First-principles data

SiMe3Cl adsorbed on Si(111), with one F on each top Si atom, coverage 0.87 per nm², intact | r²SCAN+rVV10 (remark: an idealized termination) | shortest nonbonded Cl···F distance between adsorbate Cl and surface F 3.22 Å